First-principles data

Q: What does r2SCAN+rVV10 give for InI(111) [Cmcm]/NaInSe2(10-14) [R-3m]?
A: The work of interfacial separation is 0.36 J m⁻², the shortest interatomic distance across the interface is 3.04 Å and the interfacial dipole shift is 0.11 eV.